Compound	Space group	Functional	Remark	Result
In0.125Al0.25Ga0.625As/GaAs heterojunction (substrate: In0.125Al0.25Ga0.625As(110))	-	HSE06 + spin-orbit coupling	-	conduction band step from In0.125Al0.25Ga0.625As to GaAs -0.161 eV; valence band step from GaAs to In0.125Al0.25Ga0.625As -0.151 eV; calculated bandgap of In0.125Al0.25Ga0.625As 1.43 eV; calculated bandgap of GaAs 1.12 eV
Na on a CdTe(001) substrate	-	DFT (r2SCAN)	-	specific interfacial energy -2.50 J m-2
Fm-3m Al(111) on top of C2/c Al2Ge2O7(11-1), lattice match 2	-	r2SCAN+rVV10	-	d_min (film–substrate) 1.88 Å; interfacial dipole energy 0.100 eV
SnSe2 on MoS2	-	r2SCAN+rVV10	-	interfacial binding energy (Eb) 15.2 meV/Å²; interlayer spacing 3.44 Å; interface dipole potential step -0.0368 eV
La4Ga3Ge	Pmm2	DFT (r2SCAN)	-	shear modulus of elasticity 31 GPa; modulus of elasticity in tension 79 GPa
Im-3m Fe(110) on P42/nmc HfO2(101), fit 3	-	r2SCAN+rVV10	this method failed a lab check: work of separation	work per unit area to separate the interface into two free surfaces 1.73 J m-2
P-3m1 BaMg2Sb2(0001)/R-3c Al2O3(0001) heterojunction	-	r2SCAN+rVV10 with HSE06 band edges	-	valence band step from Al2O3 to BaMg2Sb2 4.31 eV; conduction band step from Al2O3 to BaMg2Sb2 -2.72 eV
P4/mmm MnAl(001) on Fd-3m CoAl2O4(110), fit 2	-	r2SCAN+rVV10 with HSE06 band edges	this method failed a lab check: a barrier's change between two metals on one substrate	Schottky barrier Φn 2.22 eV; Schottky barrier Φp 2.87 eV
R-3m YOF(0001)/R-3m AgScO2(01-12) heterojunction, lattice match 2	-	r2SCAN+rVV10 with HSE06 band edges	-	valence band step from AgScO2 to YOF -1.63 eV; conduction band step from AgScO2 to YOF 1.51 eV
P-3m1 TiSe2(0001) on top of I4/mmm Na4OI2(001)	-	r2SCAN+rVV10	-	d_min (film–substrate) 3.54 Å; interfacial dipole energy 0.882 eV
P-3m1 ZrS2(0001) on Fm-3m CaTe(100), fit 2	-	r2SCAN+rVV10	-	work per unit area to separate the interface into two free surfaces 0.329 J m-2; d_min (film–substrate) 3.17 Å; interfacial dipole energy 0.735 eV
Fm-3m SrS(100) on top of P4_2/ncm AuI(001)	-	r2SCAN+rVV10	-	work per unit area to separate the interface into two free surfaces 0.272 J m-2; d_min (film–substrate) 3.84 Å; interfacial dipole energy -0.110 eV